When rhombohedral InSbO₃ [R3m] is calculated with r2SCAN+rVV10, the E_f is -1.59 eV per atom. We ran r2SCAN meta-GGA on trigonal ScZn₄Ge₂ [P-3m1] and found that its E_f is -0.24 eV per atom.